AgAu₂Pt (space group Cmmm); DFT (r2SCAN); permittivity at 633 nm (ε1): -8.4; permittivity at 633 nm (ε2): 16
Ag4SnBr6 (space group Cm); r²SCAN+rVV10; mean Bader basin volume (Ag): 20.0 Å³; mean Bader basin volume (Sn): 22.1 Å³; mean Bader basin volume (Br): 31.1 Å³
Y2Ni3Ga4Al (space group P-4m2); DFT (r2SCAN); electrons per atom (filled shells, Y 4d): 2.1; band centre from the Fermi level (filled shells, Y 4d): -2.39 eV; electrons per atom (filled shells, Ni 3d): 8.9; band centre from the Fermi level (filled shells, Ni 3d): -1.81 eV; electrons per atom (filled shells, Ga 4s): 1.1; band centre from the Fermi level (filled shells, Ga 4s): -6.84 eV
Br₇Mn₂Tl₂ (space group P-1); r²SCAN+U+rVV10; sizes of spin moments (with spin-orbit coupling, Mn): 4.41 μB
Tl2Cr2GeTe6 (space group C2/m); r²SCAN+rVV10; states at Fermi level with spin-orbit coupling: 0.31 per eV per atom
C₁₀H₁₀BiBr₅N₂ (space group P-1); hybrid DFT (HSE06); theoretical least direct gap: 2.28 eV; theoretical band gap with spin-orbit coupling: 2.15 eV; theoretical least direct gap with spin-orbit coupling: 2.17 eV
Al₉Rh₂Y (space group I4₁/amd); DFT (r2SCAN); unscreened plasma energy of free electrons: 2.37 eV; least unscreened plasma energy over polarisations: 2.03 eV; lowest plasmon: 16.74 eV; plasmonic quality −ε1/ε2 at 633 nm: 0.05; sunlight absorbed by an opaque piece: 37 %; daylight through a 10 nm film: 16 %
Sc₄SeTe₄ (space group C2/m); r²SCAN+rVV10 (remark: metallic, and in good metals electrons carry most of the heat); bulk over shear modulus: 1.45; longitudinal sound speed: 4.38 km/s; transverse sound speed: 2.62 km/s; mean sound speed: 2.90 km/s; Debye temperature: 292 K; minimum lattice thermal conductivity: 0.61 W/(m K)
Ir₃La₂NiSi₄ (space group P-4m2); DFT (r2SCAN); resistivity times mean free path along worst axis: 42.7 ×10⁻¹⁶ Ω m²
Cl₆Li₂NaPu (space group R3); r²SCAN+U; mean Bader charge (Na): 0.89 e; mean Bader charge (Li): 0.92 e; mean Bader charge (Pu): 2.08 e; mean Bader charge (Cl): -0.80 e
AgNiZn₄ (space group C2/m); DFT (r2SCAN); elastic constant (C46): -5.6 GPa
Ge₅Ir₃Tb₂ (space group Ibam); DFT (r2SCAN); interband ε2 (3 eV): 14; interband ε2 (5 eV): 11